When Ga2At3 in I41/amd (+1.5% biaxial strain in the (110) plane) is calculated with DFT-LDA, the lowest zone-centre optic mode frequency (negative when imaginary) is -40.39 cm-1.
We ran GFN1-xTB (tight binding) on B4AsP3 in P-43m, no. 215 and found that its CBM effective mass is 0.44 m_0.
We ran HSE06 hybrid DFT on MgCuAl4 in C2/m (on the lattice of MgAgAl4) and found that its calculated band gap is 0.00 eV.
When magnesium chromate in I41/amd, no. 141 is calculated with GGA-PBEsol, the lowest zone-centre optic mode frequency (negative when imaginary) is 69.24 cm-1, the average high-frequency dielectric constant is 4.191 and the static refractive index n(0) averaged over directions is 2.047.
We ran r2SCAN meta-GGA on CsNaPH in P3m1, no. 156 (at 1 GPa) and found that its lowest zone-centre optic mode frequency (negative when imaginary) is 93.22 cm-1, its average high-frequency dielectric constant is 4.253 and its static refractive index n(0) averaged over directions is 2.062.
We ran rev-vdW-DF2 on PtTe in R-3m (+2.4% uniaxial strain along [1-100]) and found that its electronic density of states near the Fermi level (within about 0.2 eV) is 0.520 states/eV per atom, its average Fermi velocity is 7.152 10⁵ m/s, its energy relative to the unstrained structure is 3.562 meV per atom and its uniaxial stress (+ tensile, − compressive) is 1.954 GPa.
When Ga3BP4 in R3m is calculated with GGA-PBEsol, the bulk modulus B_0 is 96 GPa.
When Ni3In2Se2 shandite (at 16 GPa) is calculated with DFT-LDA, the atomic volume is 14.3 Å3/atom.